Simulation summary

ZnBeTe2 (space group Cm, no. 8); MACE-MPA-0 (machine-learned potential); bulk modulus K: 57 GPa
zinc telluride (ZnTe) (space group F-43m, no. 216), Cd_Zn, doped with 6.25% cadmium; hybrid DFT (HSE06); cell parameter a: 6.171 Å; average distance from the impurity site to the 4 nearest atoms: 2.805 Å; ΔV/V (per-atom volumes): 1.254 %
CaZn11 (space group I41/amd), Ag substituting for Zn (site 1 of 3), 1 in 22; DFT-PBEsol; substitution energy E_sub: -0.26 eV
AgBaSbSe3 (space group P21/m, no. 11), (010) slab, thickness t = 4.2 Å; HISS+SOC; calculated minimum direct band gap: 2.499 eV
Cu2HgSiSeTe3 (space group Cm), (010) surface, 4.3 Å film; DFT (r2SCAN) (remark: doubtful: the cells may differ in a second way, such as a distortion that only some of them made, so their differences needn't come from the stated change); conduction band minimum below the vacuum level: 4.43 eV
TaTiO4 (space group P2/c, no. 13), (010) slab, thickness t = 11.3 Å; DFT-PBEsol; calculated electronic band gap: 0.00 eV
AlAgNiTi3 (space group I4/mmm, no. 139); DFT (r2SCAN); density: 6.035 g cm⁻³; mean nearest-neighbour (NN) spacing: 2.688 Å; cell parameter a: 4.009 Å; c: 23.08 Å; mean separation ⟨d⟩ between nickel and its 13 closest neighbors: 2.860 Å; mean separation ⟨d⟩ between silver and its 13 closest neighbors: 2.854 Å
Cu2BaO2 (space group I41/amd, no. 141), Hg_Cu, substitution level 1/12; AM05; M_tot per cell: 0.989 μB; highest spin moment of any atom: 0.217 μB
InLiSi2O6 (space group C2/c, no. 15), (001) slab, thickness t = 7.6 Å; mBEEF; valence band maximum below the vacuum level: 6.43 eV
La2Cu2P3 (space group P-1), Sb substituting for P (8-fold site), 1 in 12; hybrid DFT (HSE06) (remark: doubtful: it includes the strain energy of another functional's geometry); substitution energy E_sub: 0.89 eV
TaPd2 (space group Immm), (100) surface, 5.7 Å film; rev-vdW-DF2; calculated electronic band gap: 0.00 eV
Mo3W2Ta (space group P4/mmm, no. 123); r2SCAN+D3(BJ)-ATM; N(E) within ~0.4 eV of E_F: 0.462 states/eV per atom